Relaxed structures from a DFT study of these cases:
- N on Si's site with added H near the interface of nitrided SiO2 on 4H-SiC(11-20)
- N on Si's site near the interface of nitrided SiO2 on 4H-SiC(11-20)

They can include metastable forms and reference structures, such as a clean host or a free molecule. Learned potentials proposed many of the starting structures, and made any amorphous part.

A periodic cell (C68H4N13O60Si106, charge -3), relaxed in r2SCAN:
251
Lattice="10.6618 0 0 0 10.0772 0 0.2082 1.0451 27.3764" pbc="T T T"
Si 2.629 0.173 0.613
C 2.714 2.135 0.563
Si 0.937 2.885 0.65
Si 8.006 0.407 0.741
Si 9.942 5.389 0.696
Si 6.189 7.821 0.72
C 6.294 9.695 0.702
Si 6.257 2.858 0.794
N 0.869 4.649 0.85
Si 4.58 5.291 0.79
Si 0.93 7.843 0.781
N 0.997 9.608 0.844
N 7.845 2.158 0.905
N 6.205 4.611 0.893
N 4.612 7.045 0.897
N 10.001 7.142 0.891
C 0.03 2.131 2.132
C 8.925 4.672 2.124
C 7.198 7.176 2.142
C 3.611 9.664 2.127
Si 0.068 0.242 2.182
Si 5.368 0.268 2.212
C 5.337 2.151 2.244
Si 3.574 2.751 2.218
Si 8.9 2.782 2.189
C 3.574 4.647 2.22
Si 1.81 5.276 2.217
Si 7.154 5.289 2.21
C 1.867 7.158 2.217
Si 3.639 7.756 2.219
Si 8.972 7.803 2.19
C 8.954 9.705 2.156
Si 2.709 0.225 3.728
C 2.682 2.124 3.726
Si 0.908 2.758 3.739
C 0.926 4.65 3.748
Si 9.812 5.289 3.746
C 9.823 7.19 3.744
Si 6.291 7.804 3.742
C 0.929 9.692 3.738
C 6.276 9.698 3.726
Si 8.059 0.253 3.752
C 8.053 2.157 3.75
Si 6.26 2.775 3.778
C 6.277 4.667 3.757
Si 4.487 5.279 3.778
C 4.509 7.181 3.761
Si 0.949 7.799 3.767
Si 0.049 0.243 5.3
Si 5.384 0.247 5.291
C 5.37 2.143 5.286
C 10.7 2.138 5.274
Si 3.591 2.76 5.293
Si 8.926 2.768 5.309
C 3.596 4.649 5.291
C 8.93 4.656 5.276
Si 1.818 5.28 5.305
Si 7.154 5.291 5.311
C 1.834 7.177 5.282
C 7.17 7.183 5.256
Si 3.614 7.802 5.306
Si 8.942 7.803 5.302
C 3.604 9.692 5.262
C 8.935 9.694 5.278
C 2.704 2.14 6.817
C 8.037 2.142 6.829
Si 0.928 2.765 6.837
Si 6.261 2.773 6.845
C 0.932 4.652 6.824
C 6.272 4.66 6.831
Si 4.498 5.288 6.847
Si 9.818 5.287 6.846
C 4.503 7.183 6.817
C 9.828 7.179 6.818
Si 0.942 7.8 6.838
Si 6.278 7.806 6.821
C 0.935 9.691 6.824
C 6.264 9.695 6.807
Si 2.711 10.322 6.833
Si 8.039 10.322 6.842
C 5.367 2.129 8.346
C 1.859 7.177 8.332
C 7.143 7.199 8.322
C 10.699 2.138 8.357
Si 3.601 2.775 8.377
Si 8.921 2.766 8.394
C 3.605 4.657 8.359
C 8.928 4.653 8.369
Si 1.83 5.285 8.377
Si 7.157 5.319 8.413
Si 3.627 7.803 8.385
Si 8.924 7.787 8.388
C 3.596 9.698 8.359
C 8.926 9.685 8.361
Si 5.381 10.314 8.374
Si 10.695 10.318 8.387
C 8.03 2.119 9.913
C 2.7 2.168 9.903
Si 0.921 2.766 9.916
Si 6.246 2.762 9.902
C 0.938 4.649 9.897
C 6.255 4.622 9.89
Si 4.508 5.297 9.919
Si 9.806 5.288 9.935
C 4.502 7.185 9.908
C 9.9 7.176 9.86
Si 0.977 7.799 9.882
C 0.929 9.692 9.906
C 6.259 9.69 9.892
Si 8.03 10.3 9.927
Si 2.687 10.351 9.911
Si 6.286 7.793 9.999
C 7.4 6.987 11.128
C 10.704 2.1 11.44
C 5.36 2.16 11.413
Si 1.85 5.296 11.43
Si 7.199 5.274 11.421
C 1.857 7.193 11.392
Si 8.97 7.739 11.423
C 8.919 9.649 11.447
C 3.535 9.762 11.435
Si 5.338 10.308 11.422
Si 8.912 2.696 11.488
Si 3.6 2.805 11.46
C 8.955 4.564 11.467
C 3.637 4.702 11.455
Si 3.659 7.881 11.462
Si 10.69 10.282 11.481
N 5.646 8.274 12.422
C 6.128 9.613 12.945
C 7.979 2.038 13.05
C 2.661 2.17 13.035
Si 0.887 2.721 13.007
Si 6.245 2.783 12.976
C 0.953 4.621 12.969
C 6.315 4.668 13.021
Si 9.85 5.253 12.966
Si 4.589 5.402 12.996
C 9.897 7.135 12.96
C 4.58 7.38 13.008
Si 0.993 7.763 12.956
Si 7.988 10.151 13.033
Si 2.673 10.361 12.997
C 0.937 9.657 13.071
N 2.042 7.091 14.216
N 10.574 1.966 14.312
N 5.212 2.162 14.259
N 3.551 4.673 14.297
Si 3.66 2.922 14.434
Si 1.929 5.365 14.386
N 9.003 9.522 14.371
Si 5.288 10.47 14.356
Si 8.985 2.718 14.524
Si 7.283 5.41 14.504
Si 8.917 7.724 14.489
Si 3.585 7.877 14.471
C 3.588 9.737 14.51
Si 10.565 10.29 14.53
C 9.044 4.601 14.557
N 7.415 7.053 14.609
H 3.06 10.109 15.395
O 6.295 10.178 15.594
O 1.008 5.071 15.73
O 9.891 7.088 15.732
H 8.435 2.214 15.808
O 6.471 4.736 15.796
Si 10.064 5.464 15.872
O 4.112 7.381 15.949
O 3.132 2.567 15.975
O 0.439 9.9 16.081
Si 6.421 10.019 17.146
O 4.165 4.7 17.167
Si 5.77 5.014 17.184
Si 3.342 3.336 17.383
O 9.615 5.022 17.398
Si 4.69 7.584 17.419
O 7.826 9.365 17.564
O 5.89 6.538 17.709
O 5.214 9.094 17.69
Si 0.55 9.948 17.687
O 6.455 1.388 17.841
O 1.925 3.58 18.111
O 0.435 1.413 18.161
O 1.971 9.385 18.244
O 6.395 4.006 18.3
O 4.221 2.48 18.475
O 3.53 7.326 18.541
O 10.112 9.145 18.603
Si 5.823 2.561 18.709
Si 0.976 2.649 19.015
Si 9.92 5.004 18.961
Si 8.548 9.287 18.986
O 0.477 6.027 19.327
Si 2.778 8.503 19.33
O 10.36 3.527 19.477
O 7.911 8.024 19.782
O 8.664 5.483 19.896
O 8.27 10.576 19.958
O 3.911 9.389 20.079
O 6.272 2.322 20.245
O 1.848 2.147 20.293
O 1.82 7.907 20.51
Si 0.689 6.788 20.733
Si 8.462 6.859 20.736
Si 7.202 1.205 20.948
O 9.924 7.397 21.228
Si 4.561 9.799 21.485
O 6.15 10.149 21.481
Si 2.362 1.838 21.766
O 3.758 1.05 21.924
O 1.059 5.726 21.917
O 7.489 6.624 22.01
O 8.06 1.969 22.11
O 1.176 0.982 22.485
O 4.307 8.58 22.525
O 2.637 3.18 22.642
O 9.69 4.128 22.648
O 7.011 4.226 22.932
Si 8.334 3.28 23.023
Si 0.188 5.171 23.164
Si 6.858 5.808 23.269
O 5.318 6.314 23.537
Si 4.943 7.888 23.831
O 10.184 6.382 23.976
O 6.395 8.539 24.05
Si 1.024 10.849 24.079
Si 2.31 3.401 24.21
O 1.196 4.554 24.26
O 10.135 10.723 24.444
O 1.914 9.593 24.526
O 8.59 2.792 24.556
O 7.697 5.995 24.652
O 1.642 2.067 24.832
O 8.882 8.27 25.047
O 7.558 10.533 24.995
O 3.599 3.755 25.095
Si 9.1 6.67 25.12
O 4.005 8.225 25.122
Si 8.891 1.342 25.196
Si 7.426 8.945 25.199
Si 2.852 9.176 25.779
Si 4.035 3.999 26.636
O 9.534 6.131 26.578
O 6.89 8.413 26.614
O 3.392 10.497 26.611
O 9.155 1.324 26.778
O 5.59 3.482 26.828
H 0.41 3.624 26.783
O 4.107 5.629 26.844
O 1.881 8.372 26.79
H 5.962 11.089 27.19

A periodic cell (C68H4N13O60Si106, charge -2, net moment 1 μB), relaxed in r2SCAN:
251
Lattice="10.6618 0 0 0 10.0772 0 0.2082 1.0451 27.3764" pbc="T T T"
Si 2.626 0.175 0.602
C 2.712 2.138 0.559
Si 0.936 2.889 0.641
Si 8.004 0.41 0.73
Si 9.939 5.393 0.686
Si 6.187 7.824 0.711
C 6.291 9.698 0.697
Si 6.255 2.862 0.787
N 0.866 4.652 0.848
Si 4.577 5.294 0.781
Si 0.926 7.847 0.773
N 0.994 9.612 0.843
N 7.842 2.161 0.904
N 6.201 4.615 0.892
N 4.611 7.048 0.896
N 9.998 7.145 0.89
C 0.029 2.136 2.129
C 8.922 4.677 2.121
C 7.194 7.18 2.141
C 3.607 9.668 2.123
Si 0.065 0.246 2.174
Si 5.365 0.272 2.203
C 5.335 2.156 2.242
Si 3.571 2.754 2.208
Si 8.899 2.786 2.182
C 3.571 4.651 2.216
Si 1.807 5.281 2.209
Si 7.152 5.293 2.201
C 1.864 7.162 2.215
Si 3.635 7.761 2.21
Si 8.969 7.807 2.182
C 8.951 9.71 2.152
Si 2.706 0.229 3.717
Si 8.057 0.258 3.742
C 2.681 2.129 3.724
C 8.052 2.161 3.748
Si 0.905 2.762 3.731
C 0.923 4.655 3.746
Si 9.809 5.293 3.736
C 9.819 7.194 3.743
Si 6.287 7.809 3.732
C 0.925 9.697 3.735
C 6.273 9.702 3.722
Si 6.258 2.778 3.77
C 6.274 4.671 3.755
Si 4.483 5.285 3.769
C 4.505 7.186 3.758
Si 0.945 7.804 3.759
Si 0.046 0.249 5.291
Si 5.381 0.252 5.279
C 5.368 2.147 5.285
C 10.698 2.144 5.273
Si 3.587 2.764 5.285
Si 8.924 2.772 5.301
C 3.592 4.654 5.287
C 8.927 4.662 5.273
Si 1.814 5.285 5.295
Si 7.151 5.295 5.3
C 1.829 7.182 5.281
C 7.164 7.189 5.256
Si 3.608 7.808 5.295
Si 8.937 7.809 5.293
C 3.6 9.698 5.258
C 8.931 9.699 5.275
C 2.703 2.147 6.817
C 8.035 2.147 6.828
Si 0.926 2.77 6.829
Si 6.258 2.775 6.836
C 0.93 4.657 6.822
C 6.266 4.663 6.825
Si 4.49 5.293 6.837
Si 9.816 5.292 6.835
C 4.494 7.188 6.815
C 9.824 7.185 6.817
Si 0.938 7.807 6.83
Si 6.271 7.811 6.809
C 0.931 9.698 6.822
C 6.261 9.7 6.804
Si 2.707 10.33 6.822
Si 8.039 10.328 6.834
C 1.839 7.185 8.339
C 7.15 7.193 8.312
C 5.367 2.145 8.351
C 10.7 2.144 8.357
Si 3.597 2.78 8.373
Si 8.921 2.769 8.387
C 3.601 4.666 8.36
C 8.928 4.657 8.364
Si 1.824 5.291 8.371
Si 7.152 5.306 8.386
Si 3.611 7.814 8.37
Si 8.928 7.797 8.377
C 3.592 9.707 8.352
C 8.925 9.693 8.361
Si 5.375 10.328 8.36
Si 10.697 10.326 8.381
C 8.029 2.133 9.912
C 2.702 2.168 9.91
Si 0.919 2.769 9.916
Si 6.254 2.781 9.9
C 0.937 4.653 9.897
C 6.264 4.653 9.9
Si 4.506 5.308 9.909
Si 9.812 5.286 9.927
C 4.501 7.202 9.894
C 9.854 7.178 9.881
Si 0.945 7.803 9.885
Si 6.298 7.794 9.919
C 0.925 9.697 9.913
C 6.256 9.696 9.878
Si 2.694 10.347 9.906
Si 8.03 10.313 9.924
C 7.262 7.111 11.26
C 10.694 2.12 11.441
C 5.372 2.175 11.423
Si 1.845 5.289 11.433
C 1.837 7.19 11.396
Si 3.609 7.85 11.434
Si 8.924 7.767 11.447
C 3.568 9.739 11.431
Si 5.356 10.346 11.405
Si 8.901 2.724 11.487
Si 3.598 2.812 11.463
C 8.931 4.608 11.46
C 3.642 4.715 11.453
Si 7.169 5.329 11.454
C 8.911 9.671 11.454
Si 10.683 10.298 11.485
C 6.125 9.593 12.941
C 2.662 2.173 13.028
Si 0.885 2.725 13.009
Si 6.254 2.806 12.994
C 0.949 4.628 12.967
C 6.319 4.699 13.047
Si 9.844 5.265 12.973
Si 4.583 5.407 13.009
C 9.87 7.148 12.967
C 4.601 7.406 12.993
Si 0.97 7.773 12.963
N 5.919 8.107 13.031
Si 7.996 10.179 13.047
Si 2.679 10.361 12.997
C 7.983 2.06 13.057
C 0.937 9.665 13.066
N 2.04 7.096 14.2
N 10.584 1.966 14.311
N 5.21 2.165 14.253
N 3.551 4.677 14.291
Si 3.655 2.924 14.44
Si 1.929 5.368 14.388
N 9.004 9.529 14.377
Si 5.287 10.481 14.366
Si 9.003 2.723 14.539
Si 8.945 7.726 14.548
Si 3.573 7.882 14.474
C 3.588 9.74 14.512
Si 10.573 10.295 14.542
C 9.067 4.598 14.565
Si 7.31 5.388 14.579
N 7.494 7.002 14.823
H 3.054 10.115 15.392
O 6.317 10.165 15.569
O 1.03 5.057 15.732
O 9.999 7.105 15.724
H 8.448 2.213 15.815
O 6.466 4.661 15.812
Si 10.092 5.474 15.887
O 4.143 7.352 15.91
O 3.123 2.562 15.966
O 0.451 9.897 16.077
Si 6.432 10.005 17.131
O 4.16 4.68 17.162
Si 5.768 4.981 17.199
Si 3.332 3.321 17.388
O 9.617 5.032 17.395
Si 4.7 7.562 17.396
O 5.221 9.074 17.648
O 7.838 9.364 17.553
O 5.891 6.512 17.694
Si 0.556 9.942 17.692
O 6.44 1.38 17.811
O 1.912 3.57 18.102
O 0.427 1.407 18.151
O 1.982 9.387 18.238
O 6.38 3.984 18.326
O 4.207 2.454 18.468
O 3.521 7.315 18.495
O 10.117 9.131 18.594
Si 5.809 2.532 18.713
Si 0.965 2.64 19.014
Si 9.916 5 18.964
Si 8.553 9.278 18.983
O 0.479 6.015 19.323
Si 2.789 8.488 19.315
O 10.345 3.517 19.465
O 7.91 8.014 19.769
O 8.66 5.479 19.893
O 8.272 10.566 19.95
O 3.942 9.348 20.062
O 6.255 2.279 20.242
O 1.837 2.14 20.287
O 1.829 7.893 20.491
Si 0.692 6.782 20.727
Si 8.462 6.856 20.735
Si 7.202 1.181 20.952
O 9.927 7.395 21.216
Si 4.568 9.775 21.476
O 6.158 10.119 21.487
Si 2.364 1.823 21.756
O 3.757 1.03 21.889
O 1.06 5.72 21.911
O 7.491 6.624 22.008
O 8.058 1.959 22.103
O 1.179 0.971 22.48
O 4.299 8.569 22.526
O 2.649 3.162 22.634
O 9.691 4.119 22.637
O 7.013 4.221 22.92
Si 8.334 3.274 23.013
Si 0.189 5.161 23.156
Si 6.857 5.801 23.263
O 5.318 6.305 23.535
Si 4.94 7.878 23.831
O 10.186 6.37 23.972
O 6.39 8.533 24.05
Si 1.025 10.841 24.074
Si 2.314 3.39 24.198
O 1.199 4.541 24.248
O 10.137 10.718 24.443
O 8.589 2.788 24.548
O 1.912 9.584 24.524
O 7.697 5.986 24.648
O 1.647 2.058 24.827
O 8.882 8.263 25.041
O 7.559 10.527 24.997
O 3.6 3.75 25.09
Si 9.099 6.663 25.11
O 4.006 8.217 25.126
Si 8.891 1.339 25.188
Si 7.427 8.939 25.192
Si 2.853 9.17 25.773
Si 4.035 4 26.626
O 9.53 6.13 26.575
O 6.896 8.411 26.614
O 3.39 10.493 26.61
O 9.154 1.329 26.773
O 5.588 3.483 26.827
H 0.406 3.626 26.778
O 4.104 5.629 26.841
O 1.882 8.37 26.791
H 5.96 11.092 27.183

A periodic cell (C68H4N13O60Si106, charge +1), relaxed in r2SCAN:
251
Lattice="10.6618 0 0 0 10.0772 0 0.2082 1.0451 27.3764" pbc="T T T"
Si 2.622 0.181 0.591
C 2.714 2.144 0.561
Si 0.938 2.896 0.633
Si 8.006 0.417 0.723
Si 9.937 5.399 0.685
Si 6.189 7.831 0.717
C 6.292 9.705 0.704
Si 6.258 2.871 0.788
Si 4.575 5.301 0.779
Si 0.921 7.855 0.772
N 7.842 2.167 0.919
N 6.199 4.623 0.913
N 0.862 4.658 0.862
N 4.613 7.053 0.912
N 9.994 7.15 0.913
N 0.992 9.619 0.854
C 0.029 2.144 2.137
C 8.92 4.684 2.136
C 3.604 9.676 2.13
Si 0.061 0.255 2.168
Si 5.362 0.281 2.198
Si 3.569 2.76 2.2
Si 8.9 2.794 2.18
C 3.568 4.658 2.226
Si 1.804 5.289 2.207
Si 7.151 5.302 2.209
C 1.858 7.17 2.229
C 7.188 7.189 2.174
Si 3.63 7.77 2.206
Si 8.964 7.816 2.19
C 8.948 9.717 2.162
C 5.335 2.164 2.254
Si 2.703 0.237 3.705
Si 8.055 0.266 3.735
C 2.68 2.136 3.731
Si 0.904 2.769 3.723
Si 9.805 5.3 3.735
Si 6.278 7.818 3.746
C 0.922 9.704 3.744
C 6.271 9.71 3.735
C 8.05 2.169 3.761
Si 6.258 2.787 3.769
C 0.918 4.662 3.758
C 6.27 4.681 3.779
Si 4.478 5.292 3.765
C 4.498 7.193 3.772
C 9.809 7.201 3.77
Si 0.938 7.811 3.757
Si 0.043 0.258 5.281
Si 5.376 0.263 5.266
C 5.368 2.159 5.303
C 10.697 2.15 5.283
Si 3.584 2.771 5.275
Si 8.925 2.779 5.295
C 3.588 4.66 5.3
C 8.922 4.67 5.293
Si 1.807 5.289 5.291
Si 7.149 5.302 5.31
C 1.816 7.188 5.3
C 7.153 7.198 5.314
Si 3.595 7.817 5.283
Si 8.929 7.82 5.304
C 3.596 9.706 5.265
C 8.927 9.707 5.288
Si 2.699 0.262 6.803
Si 8.041 0.262 6.821
C 2.701 2.153 6.826
C 8.034 2.156 6.844
Si 0.923 2.772 6.821
Si 6.26 2.791 6.832
C 0.922 4.66 6.837
Si 4.478 5.294 6.831
Si 9.81 5.294 6.836
C 4.475 7.193 6.831
Si 0.915 7.813 6.824
Si 6.242 7.831 6.831
C 0.926 9.701 6.83
C 6.258 9.714 6.817
C 6.263 4.683 6.863
C 9.799 7.19 6.859
Si 3.556 7.822 8.33
Si 5.36 10.372 8.32
C 10.7 2.145 8.37
C 5.372 2.184 8.373
Si 3.584 2.781 8.367
Si 8.925 2.77 8.381
C 3.592 4.666 8.372
C 8.922 4.662 8.389
Si 1.807 5.286 8.369
Si 7.153 5.302 8.408
C 1.79 7.183 8.362
C 7.14 7.204 8.446
Si 8.925 7.817 8.403
C 3.59 9.712 8.351
C 8.929 9.699 8.37
Si 10.705 10.33 8.372
Si 6.096 7.938 9.807
C 2.7 2.15 9.917
C 8.039 2.14 9.933
Si 0.919 2.758 9.913
Si 6.269 2.791 9.92
C 0.926 4.647 9.916
Si 4.489 5.289 9.899
Si 9.805 5.267 9.937
C 4.452 7.185 9.867
Si 0.92 7.796 9.909
C 0.93 9.684 9.921
C 6.259 9.746 9.857
Si 2.698 10.333 9.895
Si 8.061 10.323 9.905
C 6.284 4.717 9.972
C 9.769 7.161 9.962
C 5.374 2.147 11.425
C 3.638 4.666 11.44
Si 1.85 5.256 11.435
C 1.865 7.163 11.387
Si 3.605 7.819 11.396
C 3.595 9.704 11.424
C 8.951 9.665 11.443
Si 5.359 10.352 11.37
C 10.707 2.115 11.458
Si 8.916 2.711 11.496
Si 3.591 2.769 11.46
C 8.931 4.629 11.503
Si 10.73 10.294 11.485
Si 7.154 5.256 11.595
Si 9.021 7.795 11.584
N 6.061 7.979 12.331
C 7.286 7.132 12.422
C 4.727 7.266 12.849
C 6.252 9.513 12.811
C 2.693 2.123 13.042
Si 0.917 2.683 13.027
Si 6.257 2.681 12.997
C 0.99 4.581 12.99
Si 9.913 5.226 12.999
Si 4.561 5.285 12.977
C 10.06 7.116 12.998
Si 1.113 7.764 12.972
Si 8.059 10.18 13.001
Si 2.727 10.321 13.001
C 8.006 2.02 13.058
C 6.276 4.533 13.071
C 0.985 9.644 13.076
N 7.558 6.905 13.869
N 5.25 2.018 14.249
N 2.219 7.048 14.151
N 10.6 1.932 14.322
N 3.58 4.602 14.296
N 9.032 9.488 14.327
Si 5.372 10.325 14.333
Si 1.967 5.34 14.404
Si 7.315 5.259 14.44
Si 9.027 7.732 14.396
Si 3.769 7.802 14.42
Si 3.695 2.83 14.464
C 3.675 9.639 14.462
Si 9.016 2.662 14.558
C 9.06 4.548 14.563
Si 10.624 10.263 14.564
H 3.188 9.96 15.392
O 6.419 9.979 15.504
O 0.968 5.203 15.708
H 8.439 2.163 15.823
O 6.551 5.069 15.837
O 9.561 7.016 15.771
O 4.376 7.3 15.838
Si 10.007 5.423 15.933
O 3.171 2.516 15.982
O 0.46 9.832 16.076
O 4.209 4.664 17.098
Si 6.453 9.993 17.104
Si 5.783 5.063 17.247
Si 3.377 3.31 17.407
O 9.592 4.965 17.419
Si 4.689 7.598 17.405
O 6.447 1.421 17.634
O 5.18 9.126 17.588
O 7.824 9.329 17.567
Si 0.558 9.963 17.716
O 5.851 6.559 17.841
O 0.4 1.446 18.076
O 1.941 3.558 18.076
O 6.463 3.974 18.214
O 3.405 7.356 18.349
O 1.993 9.479 18.277
O 4.271 2.477 18.474
O 10.119 9.12 18.566
Si 5.884 2.529 18.651
Si 0.979 2.632 19.003
Si 9.905 4.979 19.009
Si 8.562 9.246 19.001
O 0.454 6.019 19.304
Si 2.775 8.498 19.311
O 10.367 3.503 19.474
O 7.911 7.978 19.755
O 8.64 5.454 19.909
O 8.305 10.545 19.94
O 4.009 9.237 20.043
O 1.846 2.096 20.249
O 6.352 2.26 20.151
O 1.815 7.886 20.462
Si 0.681 6.775 20.726
Si 8.45 6.839 20.759
Si 7.239 1.167 20.949
O 9.918 7.392 21.208
Si 4.592 9.738 21.463
O 6.175 10.118 21.454
Si 2.372 1.796 21.735
O 3.762 0.995 21.803
O 1.053 5.706 21.889
O 7.479 6.62 22.022
O 8.07 1.954 22.097
O 1.19 0.95 22.465
O 4.319 8.564 22.539
O 2.676 3.131 22.608
O 9.695 4.111 22.629
O 7.015 4.21 22.917
Si 8.339 3.269 23.017
Si 0.196 5.146 23.152
Si 6.852 5.785 23.281
O 5.317 6.293 23.556
Si 4.947 7.867 23.85
O 10.199 6.353 23.976
O 6.397 8.521 24.075
Si 1.033 10.831 24.064
Si 2.337 3.374 24.174
O 1.224 4.525 24.222
O 10.147 10.716 24.444
O 8.592 2.781 24.549
O 1.914 9.571 24.522
O 7.705 5.969 24.657
O 1.67 2.045 24.81
O 7.571 10.518 25.021
O 3.613 3.744 25.081
Si 9.107 6.65 25.108
O 4.011 8.211 25.143
O 8.894 8.25 25.05
Si 8.902 1.334 25.189
Si 7.442 8.929 25.206
Si 2.851 9.164 25.771
Si 4.039 4.004 26.612
O 9.532 6.126 26.585
O 6.924 8.404 26.643
O 3.386 10.489 26.619
O 9.166 1.338 26.781
O 5.591 3.488 26.838
H 0.399 3.63 26.778
O 4.105 5.632 26.848
O 1.881 8.372 26.804
H 5.961 11.091 27.188
